Relaxed structures from a DFT study of Mg on Hf's site next to W on Hf's site in HfZrO4 (Pc); polar orthorhombic phase, Hf and Zr in alternate (001) planes

They can include metastable forms, forms that only their symmetry keeps from distorting, and reference structures, such as a clean host or a free molecule. Many lattices were held, and may come from another functional. Learned potentials proposed many of the starting structures, and made any amorphous part.

A supercell with the defect (22 Hf, 1 Mg, 96 O, 1 W and 24 Zr atoms, charge -1, net moment 1 μB), relaxed in HSE06:
144
Lattice="-5.2731 -10.1022 5.0861 -5.25 5.0511 -10.1482 5.2808 -5.0511 -10.1641" pbc="T T T"
Zr -0.11 -1.109 -17.843
O -1.408 -4.876 -16.488
O -1.374 0.193 -16.522
O -0.727 -2.21 -16.029
Hf -2.44 -6.244 -15.227
Hf 0.183 -3.86 -15.244
Hf -2.417 -1.167 -15.246
Mg -4.988 -8.828 -15.103
O -3.804 -5.221 -13.969
O -1.164 -4.865 -13.96
O -3.803 -0.175 -13.973
O -1.174 0.177 -13.982
O -1.907 -2.184 -13.458
O -1.895 -7.233 -13.431
O -4.538 -2.867 -13.426
O 0.709 -2.869 -13.439
O -4.518 -7.901 -13.29
Zr -2.792 -8.911 -12.683
Zr -5.398 -6.246 -12.668
Zr -0.137 -6.245 -12.686
Zr -2.764 -3.867 -12.689
Zr 2.475 -3.863 -12.689
Zr -0.138 -1.179 -12.691
Zr -2.781 1.191 -12.681
O 3.67 -5.109 -11.481
O -4.04 -10.289 -11.398
O -1.401 -9.921 -11.401
O 1.208 -5.252 -11.378
O -4.025 -5.233 -11.399
O -1.403 -4.874 -11.407
O -4.034 -0.186 -11.407
O -1.406 0.174 -11.418
O -0.711 -7.257 -10.869
O -3.342 -2.852 -10.881
O 1.898 -2.866 -10.888
O -5.968 -2.194 -10.865
O -0.719 -2.209 -10.892
O -3.365 2.195 -10.866
O -3.318 -7.925 -10.811
O -5.966 -7.23 -10.833
W 2.849 -6.225 -10.154
Hf 0.181 -3.881 -10.158
Hf -2.437 -11.277 -10.148
Hf -5.064 -8.914 -10.144
Hf 0.172 -8.931 -10.123
Hf -2.436 -6.232 -10.135
Hf -5.077 -3.88 -10.136
Hf -2.443 -1.179 -10.149
Hf -5.07 1.168 -10.129
O 4.017 -4.866 -8.964
O -3.819 -10.285 -8.882
O -1.177 -9.941 -8.877
O 1.477 -5.309 -8.923
O -3.806 -5.226 -8.877
O -6.44 -4.884 -8.874
O -1.168 -4.887 -8.88
O -3.816 -0.173 -8.883
O -6.446 0.191 -8.866
O -1.183 0.171 -8.894
O 3.307 -7.179 -8.487
O -1.934 -12.296 -8.369
O 0.72 -2.907 -8.361
O -7.171 -2.186 -8.352
O -1.906 -2.191 -8.364
O -4.56 -7.927 -8.328
O 0.704 -7.936 -8.334
O -7.196 -7.231 -8.332
O -1.918 -7.234 -8.332
O -4.54 -2.866 -8.347
O -4.574 2.191 -8.343
Zr 2.512 -3.882 -7.661
Zr -2.78 -8.927 -7.603
Zr 2.481 -8.919 -7.614
Zr -5.422 -6.239 -7.591
Zr -0.143 -6.249 -7.595
Zr -2.774 -3.865 -7.6
Zr -5.416 -1.193 -7.593
Zr -0.135 -1.192 -7.623
Zr -2.785 1.201 -7.599
Zr -0.162 -11.353 -7.54
Zr -8.09 -3.858 -7.549
O 1.237 -5.219 -6.358
O -4.045 -10.283 -6.332
O 1.22 -10.248 -6.348
O -1.414 -9.905 -6.321
O -9.289 -5.262 -6.334
O -4.037 -5.23 -6.323
O -6.663 -4.855 -6.315
O -1.403 -4.868 -6.325
O -4.051 -0.17 -6.324
O -1.406 0.176 -6.336
O -0.77 -12.325 -5.845
O -3.353 -7.9 -5.793
O 1.907 -7.878 -5.827
O -6.003 -7.251 -5.794
O -0.715 -7.242 -5.788
O 1.927 -2.853 -5.8
O -8.602 -2.796 -5.841
O -3.344 -2.846 -5.801
O -5.959 -2.191 -5.783
O -0.709 -2.198 -5.818
O -3.352 2.196 -5.789
Hf -2.414 -11.312 -5.075
Hf -5.084 -8.919 -5.067
Hf 0.182 -8.925 -5.073
Hf -7.755 -6.192 -5.068
Hf -2.447 -6.227 -5.065
Hf -5.08 -3.874 -5.06
Hf 0.199 -3.862 -5.076
Hf -2.438 -1.177 -5.059
O -3.832 -10.289 -3.813
O -1.189 -9.923 -3.814
O -9.076 -5.245 -3.761
O -3.814 -5.224 -3.801
O -6.454 -4.873 -3.801
O -1.185 -4.878 -3.807
O -3.82 -0.181 -3.797
O -1.178 0.192 -3.793
O -1.937 -12.264 -3.251
O -4.56 -7.914 -3.28
O -7.196 -7.234 -3.262
O -1.922 -7.235 -3.273
O -4.546 -2.87 -3.264
O 0.697 -2.871 -3.26
O -1.907 -2.21 -3.312
Zr -2.788 -8.929 -2.543
Zr -5.427 -6.23 -2.52
Zr -0.151 -6.243 -2.531
Zr -2.764 -3.858 -2.538
Zr -0.128 -1.16 -2.496
O -4.046 -10.279 -1.263
O -1.421 -9.904 -1.245
O -4.054 -5.171 -1.244
O -1.419 -4.867 -1.246
O -3.368 -7.881 -0.751
O -5.996 -7.253 -0.732
O -3.339 -2.738 -0.717
O -0.771 -2.199 -0.666
Hf -2.454 -11.273 0.015
Hf -5.085 -8.926 0.002
Hf -2.456 -6.236 0.022
O -3.841 -10.273 1.257
O -3.801 -5.203 1.266
O -4.555 -7.899 1.755
